Relaxed structures from a DFT study of TiCl4 adsorbed on Al-terminated γ-TiAl(110) precovered with 8.8 CH3 per nm²

They can include metastable forms and reference structures, such as a clean host or a free molecule. Learned potentials proposed many of the starting structures, and made any amorphous part.

A slab (Al48C12Cl4H36Ti37), relaxed in rev-vdW-DF2 with the first 48 atoms held:
137
Lattice="12.1905 0 0 -4.0635 11.2331 0 0 0 30" pbc="T T F"
Al 0 1.404 6
Al 4.064 1.404 6
Al 8.127 1.404 6
Al 0 4.212 6
Al 4.064 4.212 6
Al 8.127 4.212 6
Al 0 7.021 6
Al 4.064 7.021 6
Al 8.127 7.021 6
Al 0 9.829 6
Al 4.064 9.829 6
Al 8.127 9.829 6
Ti 2.032 0 7.404
Ti 6.095 0 7.404
Ti 10.159 0 7.404
Ti 2.032 2.808 7.404
Ti 6.095 2.808 7.404
Ti 10.159 2.808 7.404
Ti -2.032 5.617 7.404
Ti 2.032 5.617 7.404
Ti 6.095 5.617 7.404
Ti -2.032 8.425 7.404
Ti 2.032 8.425 7.404
Ti 6.095 8.425 7.404
Al 0 1.404 8.808
Al 4.064 1.404 8.808
Al 8.127 1.404 8.808
Al 0 4.212 8.808
Al 4.064 4.212 8.808
Al 8.127 4.212 8.808
Al 0 7.021 8.808
Al 4.064 7.021 8.808
Al 8.127 7.021 8.808
Al 0 9.829 8.808
Al 4.064 9.829 8.808
Al 8.127 9.829 8.808
Ti 2.032 0 10.212
Ti 6.095 0 10.212
Ti 10.159 0 10.212
Ti 2.032 2.808 10.212
Ti 6.095 2.808 10.212
Ti 10.159 2.808 10.212
Ti -2.032 5.617 10.212
Ti 2.032 5.617 10.212
Ti 6.095 5.617 10.212
Ti -2.032 8.425 10.212
Ti 2.032 8.425 10.212
Ti 6.095 8.425 10.212
Al 4.025 1.425 11.549
Al 0.02 1.401 11.624
Al 0 4.232 11.617
Al 4.04 4.24 11.615
Al 0.006 6.996 11.603
Al 4.039 7.033 11.613
Al 0.004 9.848 11.563
Al 8.165 9.781 11.644
Al 8.104 1.391 11.663
Al 8.149 4.192 11.716
Al 8.159 7.022 11.674
Al 4.047 9.855 11.697
Ti 6.215 11.188 12.95
Ti 2.063 0.003 13.028
Ti 6.018 2.81 13.025
Ti 10.261 2.806 13.02
Ti 6.137 5.622 12.973
Ti 1.941 8.442 13.024
Ti 6.067 8.407 13.006
Ti -1.848 8.493 12.986
Ti 1.879 11.227 13.004
Ti 1.995 2.83 13.056
Ti -1.986 5.649 13.051
Ti 2.007 5.618 13.167
Al 4.065 1.435 14.166
H 8.695 2.106 14.343
Al 4.107 7.041 14.323
H 8.835 0.396 14.353
Al 0.066 4.211 14.426
Al 4.167 4.24 14.379
Al 0.076 7.059 14.445
Al 8.104 9.778 14.495
C 9.457 1.31 14.598
H 9.161 6.64 14.655
H 2.776 8.915 14.731
Al -0.086 9.915 14.713
H 2.831 10.731 14.724
H 9.331 4.917 14.803
C -2.051 7.155 14.848
C 2.1 9.846 14.781
Al 11.634 1.25 14.859
H -2.35 8.248 14.916
H 1.645 0.454 15.037
C 2.226 1.43 14.987
H 1.525 2.329 14.981
C 10.23 4.281 14.985
Al 7.044 4.275 15.055
H 9.804 3.306 15.242
Al 6.751 7.02 15.198
Al 5.449 9.524 15.199
Al 6.398 1.691 15.342
H 9.518 1.328 15.701
Ti 2.136 5.615 15.913
H -1.837 6.934 15.907
H 1.879 9.829 15.86
H 2.605 1.51 16.024
H -1.612 4.633 15.973
C 8.453 9.628 16.496
Cl 3.891 4.042 16.708
Cl 3.706 7.219 16.706
C -0.421 10.114 16.699
Cl 0.684 4.046 16.848
Cl 0.529 7.181 16.791
H 8.948 8.689 16.774
H -3.083 10.45 16.811
C 11.618 1.35 16.856
C 7.824 3.988 16.897
H 8.412 3.063 16.994
H -1.203 9.422 17.036
C 4.839 10.162 16.974
H -0.749 11.126 16.985
H 7.546 9.694 17.11
H 3.76 10.005 17.102
H 11.118 0.451 17.235
C 6.297 1.184 17.25
H 11.041 2.221 17.202
H 8.479 4.823 17.185
C 6.908 6.977 17.193
H 5.046 11.22 17.179
H 0.415 1.399 17.33
H 0.467 9.888 17.307
H 5.969 0.151 17.417
H 7.949 6.852 17.526
H 7.012 3.936 17.639
H 6.324 6.13 17.581
H 5.55 1.843 17.724
H 6.522 7.887 17.668
H 7.246 1.327 17.784
H 5.333 9.574 17.763

A slab (Al48C12Cl4H36Ti37), relaxed in rev-vdW-DF2 with the first 48 atoms held:
137
Lattice="12.1905 0 0 -4.0635 11.2331 0 0 0 30" pbc="T T F"
Al 0 1.404 6
Al 4.064 1.404 6
Al 8.127 1.404 6
Al 0 4.212 6
Al 4.064 4.212 6
Al 8.127 4.212 6
Al 0 7.021 6
Al 4.064 7.021 6
Al 8.127 7.021 6
Al 0 9.829 6
Al 4.064 9.829 6
Al 8.127 9.829 6
Ti 2.032 0 7.404
Ti 6.095 0 7.404
Ti 10.159 0 7.404
Ti 2.032 2.808 7.404
Ti 6.095 2.808 7.404
Ti 10.159 2.808 7.404
Ti -2.032 5.617 7.404
Ti 2.032 5.617 7.404
Ti 6.095 5.617 7.404
Ti -2.032 8.425 7.404
Ti 2.032 8.425 7.404
Ti 6.095 8.425 7.404
Al 0 1.404 8.808
Al 4.064 1.404 8.808
Al 8.127 1.404 8.808
Al 0 4.212 8.808
Al 4.064 4.212 8.808
Al 8.127 4.212 8.808
Al 0 7.021 8.808
Al 4.064 7.021 8.808
Al 8.127 7.021 8.808
Al 0 9.829 8.808
Al 4.064 9.829 8.808
Al 8.127 9.829 8.808
Ti 2.032 0 10.212
Ti 6.095 0 10.212
Ti 10.159 0 10.212
Ti 2.032 2.808 10.212
Ti 6.095 2.808 10.212
Ti 10.159 2.808 10.212
Ti -2.032 5.617 10.212
Ti 2.032 5.617 10.212
Ti 6.095 5.617 10.212
Ti -2.032 8.425 10.212
Ti 2.032 8.425 10.212
Ti 6.095 8.425 10.212
Al 4.066 1.402 11.581
Al 8.102 1.397 11.616
Al 4.072 4.235 11.587
Al 0.024 7.005 11.65
Al 4.074 7.042 11.621
Al 0.013 9.817 11.588
Al 8.143 9.845 11.639
Al 4.077 9.85 11.624
Al 0.009 1.416 11.665
Al 0.016 4.198 11.669
Al 8.092 4.205 11.676
Al 8.102 7.009 11.651
Ti 2.065 0.035 12.944
Ti 10.156 5.614 12.947
Ti -2.01 8.432 12.925
Ti 2.149 2.848 12.968
Ti 5.999 2.812 13.048
Ti 10.112 2.759 12.993
Ti 2.103 5.645 13.037
Ti 6.01 5.608 13.034
Ti 2.035 8.419 13.028
Ti 5.978 0.007 13.121
Ti 6.112 8.46 13.075
Ti 6.183 11.195 13.097
Al 8.126 1.427 14.326
Al 3.884 9.854 14.309
Al 4.058 1.415 14.408
Al -0.152 9.775 14.385
Al -0.127 4.218 14.469
Al 8.202 6.989 14.473
H 1.203 0.643 14.64
Al 3.881 4.225 14.69
Al 4.225 7.016 14.677
Al 8.555 9.748 14.714
C 1.996 1.464 14.765
H 1.408 2.443 14.758
H 6.762 3.33 14.798
C 6.037 4.218 14.844
C 2.062 7.037 14.843
H 1.308 7.902 14.793
H 6.693 5.16 14.852
H 1.433 6.077 14.871
H 5.853 8.768 14.919
C 6.445 9.791 14.905
H 5.802 10.786 14.941
Al 9.328 4.278 15.09
Al -1.208 6.92 15.081
Al 10.806 1.739 15.256
H 2.208 1.38 15.845
Ti 6.048 0.012 15.861
H 5.785 4.164 15.919
H 2.327 7.118 15.912
H 6.616 9.785 15.999
C 0.16 3.963 16.474
C 7.95 7.155 16.481
Cl 7.714 1.55 16.639
C 3.345 4.284 16.636
C 4.743 6.954 16.633
Cl 3.63 9.704 16.648
C -3.08 10.028 16.63
H 0.696 3.044 16.743
Cl 0.388 9.679 16.674
Cl 4.555 1.561 16.803
H 0.773 4.799 16.828
H 7.385 8.052 16.754
H -2.521 10.961 16.791
H 2.706 3.431 16.889
H 2.769 5.191 16.859
H 5.314 6.045 16.86
H 7.379 6.297 16.851
H 5.386 7.8 16.899
H -2.391 9.212 16.879
C 8.9 4.287 17.041
C -0.763 6.916 17.024
H 8.892 7.193 17.04
C 10.994 1.177 17.145
H -0.769 3.978 17.056
H 7.817 4.25 17.222
H 0.32 6.96 17.208
H 10.448 0.242 17.347
H 4.2 4.264 17.327
H 3.882 6.976 17.316
H -0.15 1.031 17.442
H 8.296 9.998 17.367
H 9.283 5.191 17.525
H -1.136 6 17.493
H -1.213 7.769 17.548
H 9.334 3.419 17.55
H 10.572 1.944 17.81

A slab (Al48C12Cl4H36Ti37), relaxed in rev-vdW-DF2 with the first 48 atoms held:
137
Lattice="12.1905 0 0 -4.0635 11.2331 0 0 0 30" pbc="T T F"
Al 0 1.404 6
Al 4.064 1.404 6
Al 8.127 1.404 6
Al 0 4.212 6
Al 4.064 4.212 6
Al 8.127 4.212 6
Al 0 7.021 6
Al 4.064 7.021 6
Al 8.127 7.021 6
Al 0 9.829 6
Al 4.064 9.829 6
Al 8.127 9.829 6
Ti 2.032 0 7.404
Ti 6.095 0 7.404
Ti 10.159 0 7.404
Ti 2.032 2.808 7.404
Ti 6.095 2.808 7.404
Ti 10.159 2.808 7.404
Ti -2.032 5.617 7.404
Ti 2.032 5.617 7.404
Ti 6.095 5.617 7.404
Ti -2.032 8.425 7.404
Ti 2.032 8.425 7.404
Ti 6.095 8.425 7.404
Al 0 1.404 8.808
Al 4.064 1.404 8.808
Al 8.127 1.404 8.808
Al 0 4.212 8.808
Al 4.064 4.212 8.808
Al 8.127 4.212 8.808
Al 0 7.021 8.808
Al 4.064 7.021 8.808
Al 8.127 7.021 8.808
Al 0 9.829 8.808
Al 4.064 9.829 8.808
Al 8.127 9.829 8.808
Ti 2.032 0 10.212
Ti 6.095 0 10.212
Ti 10.159 0 10.212
Ti 2.032 2.808 10.212
Ti 6.095 2.808 10.212
Ti 10.159 2.808 10.212
Ti -2.032 5.617 10.212
Ti 2.032 5.617 10.212
Ti 6.095 5.617 10.212
Ti -2.032 8.425 10.212
Ti 2.032 8.425 10.212
Ti 6.095 8.425 10.212
Al 4.023 1.419 11.545
Al 0.049 1.35 11.622
Al 0.024 4.234 11.59
Al 4.045 4.242 11.608
Al 0 6.987 11.603
Al 4.047 7.046 11.617
Al -0.008 9.816 11.568
Al 8.111 1.404 11.689
Al 8.135 4.176 11.723
Al 8.153 7.021 11.679
Al 8.15 9.8 11.672
Al 4.041 9.859 11.692
Ti 2.011 2.825 13.033
Ti 5.995 2.798 13.015
Ti 10.399 2.767 12.954
Ti -2.005 5.586 13.037
Ti 6.128 5.637 12.982
Ti -1.888 8.438 13.015
Ti 1.944 8.421 13.02
Ti 6.082 8.454 13.024
Ti -1.975 11.213 13.015
Ti 1.846 11.205 12.983
Ti 6.125 11.222 13.147
Ti 2.024 5.613 13.159
Al 4.07 1.417 14.178
H 8.757 1.153 14.26
Al 4.123 7.051 14.341
Al 0.06 4.193 14.41
Al 4.171 4.231 14.387
Al 0.061 7.013 14.436
Al 8.169 9.76 14.502
H 9.287 4.773 14.741
H 9.216 6.474 14.708
H 2.775 8.902 14.728
Al -0.113 9.886 14.718
H 2.752 10.704 14.695
C 10.126 4.031 14.834
C 2.066 9.81 14.781
Al -0.445 1.293 14.854
H 1.536 2.35 14.939
H 9.596 3.045 14.865
C -2.028 7.049 14.88
H -2.398 8.126 14.934
H 1.626 0.435 14.986
C 2.209 1.42 14.963
Al 7.065 4.264 15.027
C 9.046 0.511 15.132
Al 6.808 7.022 15.177
Al 6.429 1.714 15.347
Al 5.504 9.7 15.361
H 8.082 0.177 15.569
H 9.495 1.116 15.929
H 10.424 4.165 15.888
Ti 2.132 5.594 15.9
H -1.8 6.86 15.944
H 1.854 9.791 15.862
H 2.546 1.485 16.014
C 8.515 9.674 16.511
Cl 3.809 3.957 16.707
Cl 3.78 7.114 16.693
C -0.427 10.113 16.707
Cl 0.568 4.103 16.815
Cl 0.611 7.234 16.765
H -3.157 8.748 16.794
H -3.037 10.513 16.81
C 11.632 1.373 16.859
C 7.831 3.931 16.875
H 8.394 2.989 16.958
H -0.786 11.118 16.98
C 7.113 6.955 17.146
H -1.176 9.401 17.074
H 7.613 9.725 17.132
H 11.179 0.447 17.227
C 6.279 1.151 17.243
H 10.995 2.206 17.197
H 8.512 4.743 17.164
C 5.003 9.83 17.296
H 0.479 9.934 17.302
H 6.006 0.097 17.373
H 0.411 1.484 17.361
H 8.166 6.751 17.39
H 3.905 9.893 17.368
H 7.022 3.898 17.622
H 6.504 6.143 17.571
H 5.491 1.751 17.729
H 6.839 7.883 17.654
H 5.398 10.767 17.719
H 7.213 1.324 17.796
H 5.313 9.005 17.945

A slab (Al48C12Cl4H36Ti37, net moment 0.1 μB), relaxed in rev-vdW-DF2 with the first 48 atoms held:
137
Lattice="12.1905 0 0 -4.0635 11.2331 0 0 0 30" pbc="T T F"
Al 0 1.404 6
Al 4.064 1.404 6
Al 8.127 1.404 6
Al 0 4.212 6
Al 4.064 4.212 6
Al 8.127 4.212 6
Al 0 7.021 6
Al 4.064 7.021 6
Al 8.127 7.021 6
Al 0 9.829 6
Al 4.064 9.829 6
Al 8.127 9.829 6
Ti 2.032 0 7.404
Ti 6.095 0 7.404
Ti 10.159 0 7.404
Ti 2.032 2.808 7.404
Ti 6.095 2.808 7.404
Ti 10.159 2.808 7.404
Ti -2.032 5.617 7.404
Ti 2.032 5.617 7.404
Ti 6.095 5.617 7.404
Ti -2.032 8.425 7.404
Ti 2.032 8.425 7.404
Ti 6.095 8.425 7.404
Al 0 1.404 8.808
Al 4.064 1.404 8.808
Al 8.127 1.404 8.808
Al 0 4.212 8.808
Al 4.064 4.212 8.808
Al 8.127 4.212 8.808
Al 0 7.021 8.808
Al 4.064 7.021 8.808
Al 8.127 7.021 8.808
Al 0 9.829 8.808
Al 4.064 9.829 8.808
Al 8.127 9.829 8.808
Ti 2.032 0 10.212
Ti 6.095 0 10.212
Ti 10.159 0 10.212
Ti 2.032 2.808 10.212
Ti 6.095 2.808 10.212
Ti 10.159 2.808 10.212
Ti -2.032 5.617 10.212
Ti 2.032 5.617 10.212
Ti 6.095 5.617 10.212
Ti -2.032 8.425 10.212
Ti 2.032 8.425 10.212
Ti 6.095 8.425 10.212
Al 0.003 1.406 11.59
Al 0.001 4.221 11.578
Al 4.078 4.238 11.587
Al 8.126 4.177 11.636
Al -0.001 7.031 11.61
Al 8.129 7.014 11.623
Al 4.07 9.8 11.575
Al 8.132 9.828 11.605
Al 0.011 9.859 11.596
Al 8.111 1.341 11.666
Al 4.068 1.46 11.667
Al 4.043 7.018 11.719
Ti 10.168 2.695 12.935
Ti 10.145 5.606 12.931
Ti -2.041 8.457 12.934
Ti 2.003 0.118 12.951
Ti 6.183 5.604 13.046
Ti 6.161 8.388 13.015
Ti 6.176 11.147 13.032
Ti 6.142 2.805 13.059
Ti 1.937 2.91 13.12
Ti 1.953 11.228 13.142
Ti 1.873 5.643 13.181
Ti 1.877 8.447 13.179
Al 4.085 4.264 14.145
Al 4.091 9.778 14.123
Al -0.275 4.201 14.237
Al -0.263 9.88 14.243
Al 8.24 1.347 14.573
Al 0.001 1.396 14.613
Al 3.85 1.476 14.602
Al 3.996 7.027 14.559
Al 8.506 7.025 14.637
Al -0.489 7.042 14.692
H 6.607 3.265 14.996
C 5.962 4.219 14.991
Al 9.14 4.179 14.954
H 6.643 5.129 15.008
H 6.623 8.8 14.968
C 5.977 9.736 14.957
Al -2.989 9.871 15.008
H 6.658 10.663 14.961
C 1.404 4.35 15.358
C 1.375 9.841 15.432
H 1.981 5.3 15.469
H 2.044 3.492 15.633
H 1.976 8.919 15.584
H 2.004 10.736 15.597
H 5.598 4.211 16.037
H 5.615 9.751 16.003
H 0.671 4.409 16.198
H 0.665 9.845 16.292
C 8.132 0.94 16.558
C 4.079 1.524 16.602
C -0.148 1.695 16.603
C 7.898 7.045 16.567
C 4.093 7.067 16.576
C -0.185 7.032 16.676
H -0.663 2.64 16.834
H 7.284 6.17 16.819
H 7.315 7.94 16.824
H 3.666 11.171 16.784
H 5.139 1.572 16.896
C 9.016 4.067 16.929
H 0.884 7.003 16.945
H 9.141 0.991 16.998
H 3.574 2.399 17.045
H 3.426 6.303 17.01
H 5.11 6.879 16.951
H 3.764 8.038 16.986
C -3.014 9.955 16.987
H 3.639 0.633 17.081
H 11.472 0.895 17.099
H 0.847 1.735 17.075
H 7.499 1.663 17.095
H -0.616 7.932 17.146
H -0.669 6.165 17.157
H 8.779 7.027 17.228
H 9.505 3.15 17.283
H 7.992 4.072 17.329
H -2.47 10.855 17.312
H 9.543 4.929 17.366
H -2.498 9.072 17.393
H 8.177 9.99 17.442
Cl 5.569 4.289 18.842
Cl 1.979 4.317 18.887
Ti 3.791 4.881 20.005
Cl 3.809 7.041 20.355
Cl 3.808 3.825 21.916

A slab (Al48C12Cl4H36Ti37), relaxed in rev-vdW-DF2 with the first 48 atoms held:
137
Lattice="12.1905 0 0 -4.0635 11.2331 0 0 0 30" pbc="T T F"
Al 0 1.404 6
Al 4.064 1.404 6
Al 8.127 1.404 6
Al 0 4.212 6
Al 4.064 4.212 6
Al 8.127 4.212 6
Al 0 7.021 6
Al 4.064 7.021 6
Al 8.127 7.021 6
Al 0 9.829 6
Al 4.064 9.829 6
Al 8.127 9.829 6
Ti 2.032 0 7.404
Ti 6.095 0 7.404
Ti 10.159 0 7.404
Ti 2.032 2.808 7.404
Ti 6.095 2.808 7.404
Ti 10.159 2.808 7.404
Ti -2.032 5.617 7.404
Ti 2.032 5.617 7.404
Ti 6.095 5.617 7.404
Ti -2.032 8.425 7.404
Ti 2.032 8.425 7.404
Ti 6.095 8.425 7.404
Al 0 1.404 8.808
Al 4.064 1.404 8.808
Al 8.127 1.404 8.808
Al 0 4.212 8.808
Al 4.064 4.212 8.808
Al 8.127 4.212 8.808
Al 0 7.021 8.808
Al 4.064 7.021 8.808
Al 8.127 7.021 8.808
Al 0 9.829 8.808
Al 4.064 9.829 8.808
Al 8.127 9.829 8.808
Ti 2.032 0 10.212
Ti 6.095 0 10.212
Ti 10.159 0 10.212
Ti 2.032 2.808 10.212
Ti 6.095 2.808 10.212
Ti 10.159 2.808 10.212
Ti -2.032 5.617 10.212
Ti 2.032 5.617 10.212
Ti 6.095 5.617 10.212
Ti -2.032 8.425 10.212
Ti 2.032 8.425 10.212
Ti 6.095 8.425 10.212
Al -0.006 1.377 11.594
Al 0.026 4.218 11.594
Al 4.052 4.181 11.567
Al 4.057 6.993 11.598
Al 4.091 9.836 11.596
Al 8.115 9.799 11.568
Al 4.055 1.363 11.657
Al 8.139 1.467 11.651
Al 8.133 4.225 11.686
Al 8.12 6.979 11.656
Al 0.008 7.083 11.651
Al 0.003 9.845 11.687
Ti 10.157 0.013 12.932
Ti 2.023 5.624 12.926
Ti 6.197 0.041 13.003
Ti 1.984 2.704 12.964
Ti 6.027 2.818 13.019
Ti 10.27 2.86 13.001
Ti 6 5.556 13.033
Ti -1.935 5.655 13.003
Ti 6.051 8.324 12.961
Ti -2.102 8.438 13.019
Ti 2.133 8.481 12.991
Ti -2.134 11.177 13.036
Al 3.859 4.158 14.236
Al 7.921 9.777 14.237
Al 4.073 1.348 14.543
Al 8.137 6.965 14.549
Al -0.214 1.357 14.64
Al 8.385 1.488 14.562
Al 0.144 4.201 14.574
Al 3.882 6.982 14.582
Al 0.257 7.106 14.558
Al 4.212 9.823 14.572
C 5.83 4.187 14.934
C -2.295 9.802 14.936
H 6.518 3.283 14.953
H 6.486 5.134 14.95
H -1.605 8.9 14.952
H -1.642 10.75 14.953
Al 9.44 4.221 15.162
Al 1.316 9.828 15.162
H 5.48 4.189 15.986
H -2.65 9.802 15.986
C 7.79 1.524 16.489
C 3.868 1.665 16.531
C 0.666 4.116 16.519
C 3.923 6.559 16.544
C -0.334 7.13 16.487
C 7.927 7.292 16.536
C 4.713 9.728 16.522
C -0.138 0.935 16.606
H 7.123 0.673 16.672
H 3.347 2.615 16.733
H 1.261 3.206 16.681
H -0.996 6.275 16.669
H 7.385 8.232 16.731
H 5.307 8.819 16.685
H 7.252 2.437 16.776
H 1.305 4.979 16.753
H 3.495 5.564 16.755
H -0.876 8.04 16.777
H 5.346 10.592 16.767
H 7.565 11.172 16.825
H 4.948 6.584 16.945
H 3.278 0.871 17.015
H 0.888 0.962 17.007
H 4.849 1.705 17.028
H 7.355 6.49 17.029
H 8.909 7.354 17.03
C 9.201 4.307 17.122
H 3.322 7.293 17.104
C 1.066 9.914 17.122
H 8.659 1.421 17.156
H 11.456 1.666 17.176
H -0.171 4.106 17.232
H 0.538 7.03 17.152
H 3.869 9.71 17.227
H 8.149 4.338 17.436
H 0.01 9.945 17.427
H 9.694 5.198 17.535
H 1.556 10.806 17.539
H 9.659 3.416 17.58
H 1.52 9.024 17.584
Cl 5.586 4.143 18.892
Cl 2.365 5.524 19.744
Cl 5.305 7.602 19.856
Ti 4.513 5.588 20.163
Cl 4.83 5.025 22.246

A slab (Al48C12H36Ti36), relaxed in rev-vdW-DF2 with the first 48 atoms held:
132
Lattice="12.1905 0 0 -4.0635 11.2331 0 0 0 30" pbc="T T F"
Al 0 1.404 6
Al 4.064 1.404 6
Al 8.127 1.404 6
Al 0 4.212 6
Al 4.064 4.212 6
Al 8.127 4.212 6
Al 0 7.021 6
Al 4.064 7.021 6
Al 8.127 7.021 6
Al 0 9.829 6
Al 4.064 9.829 6
Al 8.127 9.829 6
Ti 2.032 0 7.404
Ti 6.095 0 7.404
Ti 10.159 0 7.404
Ti 2.032 2.808 7.404
Ti 6.095 2.808 7.404
Ti 10.159 2.808 7.404
Ti -2.032 5.617 7.404
Ti 2.032 5.617 7.404
Ti 6.095 5.617 7.404
Ti -2.032 8.425 7.404
Ti 2.032 8.425 7.404
Ti 6.095 8.425 7.404
Al 0 1.404 8.808
Al 4.064 1.404 8.808
Al 8.127 1.404 8.808
Al 0 4.212 8.808
Al 4.064 4.212 8.808
Al 8.127 4.212 8.808
Al 0 7.021 8.808
Al 4.064 7.021 8.808
Al 8.127 7.021 8.808
Al 0 9.829 8.808
Al 4.064 9.829 8.808
Al 8.127 9.829 8.808
Ti 2.032 0 10.212
Ti 6.095 0 10.212
Ti 10.159 0 10.212
Ti 2.032 2.808 10.212
Ti 6.095 2.808 10.212
Ti 10.159 2.808 10.212
Ti -2.032 5.617 10.212
Ti 2.032 5.617 10.212
Ti 6.095 5.617 10.212
Ti -2.032 8.425 10.212
Ti 2.032 8.425 10.212
Ti 6.095 8.425 10.212
Al 4.062 1.417 11.577
Al 8.116 1.396 11.613
Al 4.078 4.226 11.594
Al 4.07 7.05 11.629
Al 0.002 9.811 11.575
Al 4.079 9.841 11.631
Al 8.133 9.846 11.628
Al 0.016 1.415 11.659
Al 0.021 4.213 11.695
Al 8.095 4.202 11.687
Al 0.018 7.004 11.672
Al 8.095 6.993 11.659
Ti -2.057 8.435 12.916
Ti 2.056 0.043 12.956
Ti 5.987 0.013 13.013
Ti 10.152 2.753 12.999
Ti 2.14 2.858 12.985
Ti 10.142 5.611 12.989
Ti 6.017 2.833 13.092
Ti 2.161 5.629 13.066
Ti 5.973 5.619 13.068
Ti 2.041 8.403 13.076
Ti 6.128 8.443 13.084
Ti 6.196 11.177 13.091
Al 8.115 1.391 14.246
Al -0.109 9.799 14.242
Al 4.112 1.363 14.316
Al 3.812 9.909 14.267
Al -0.193 4.224 14.548
Al 8.238 6.976 14.535
Al 4.176 7.08 14.744
Al 8.542 9.755 14.721
H 1.329 0.653 14.768
C 2.102 1.49 14.848
Al 3.923 4.175 14.756
H 6.771 5.175 14.813
H 1.344 6.051 14.837
H 1.507 2.46 14.859
H 6.747 3.321 14.873
C 6.076 4.264 14.868
C 2.012 6.976 14.868
H 1.311 7.899 14.854
Al -1.121 7.01 15.033
H 5.84 8.769 14.969
C 6.435 9.768 14.966
H 5.757 10.707 15.008
Al 9.203 4.196 15.057
Al 10.79 1.708 15.247
H 2.382 1.422 15.917
H 5.852 4.296 15.948
H 2.256 6.986 15.943
H 6.678 9.749 16.046
C 0.263 4.149 16.532
C 7.862 7.005 16.535
C -3.048 9.985 16.64
C 3.732 3.747 16.731
C 4.377 7.484 16.727
H 1.072 4.857 16.76
H 7.049 6.306 16.773
H -2.374 10.846 16.765
H 0.601 3.16 16.872
C -0.563 7.348 16.922
H 7.547 7.993 16.893
H -2.468 9.091 16.907
H 4.421 2.922 16.992
H 2.723 3.438 17.028
C 8.656 3.908 16.961
H 5.396 7.762 17.024
H 3.713 8.324 17.003
H 8.735 6.714 17.137
H -0.343 8.412 17.099
C 10.937 1.256 17.169
H 8.524 2.838 17.183
H -0.604 4.426 17.151
H 7.722 4.419 17.226
H 0.318 6.768 17.223
H 10.303 0.393 17.437
H 4.008 4.598 17.376
H 4.082 6.629 17.356
H 8.343 10.082 17.39
H -0.223 1.011 17.462
H 9.432 4.294 17.642
H -1.381 7.067 17.606
H 10.614 2.109 17.781
